Calculated properties

CaZnPN (space group P4/nmm) | HSE06 hybrid DFT | lowest zone-centre optic mode frequency (negative when imaginary): -164.1 cm^-1
tungstenite (WS2) (space group P63/mmc, no. 194), under +1.12% shear between [11-20] and [0001] | GFN1-xTB (tight binding) (remark: doubtful: it relaxed to a cell whose proportions differ from the given one's by over 8%) | lowest zone-centre optic mode frequency (negative when imaginary): 22.26 cm^-1
Ga2AlBAs4 (space group R3m, no. 160) | GFN1-xTB (tight binding) | lowest zone-centre optic mode frequency (negative when imaginary): 36.83 cm^-1
InSe (space group C2/m) | HSE06+D3(BJ) | lowest zone-centre optic mode frequency (negative when imaginary): 38.63 cm^-1
In5Al3N8 (space group Cm) | HSE06 hybrid DFT | lowest zone-centre optic mode frequency (negative when imaginary): 74.52 cm^-1
KZn2BO3Cl2 (space group R32, no. 155), (0001) biaxial strain, ε = +0.75% | r2SCAN meta-GGA | lowest zone-centre optic mode frequency (negative when imaginary): 44.24 cm^-1
Cs2AuBr (space group P4/mmm, no. 123) | r2SCAN meta-GGA | lowest zone-centre optic mode frequency (negative when imaginary): 42.17 cm^-1
NbVFe (space group Imma, no. 74), (010) biaxial strain, ε = -1.2% | PET-OMat-S (machine-learned potential) | lowest zone-centre optic mode frequency (negative when imaginary): 108.7 cm^-1